First-principles data

Ta2N(10-10) [P-31m] on a Ba2ZnBi2(010) [Ibam] substrate was studied in r2SCAN+rVV10 (remark: this method failed a lab check: work of separation), where its work of separation W_sep equals 1.71 J m⁻².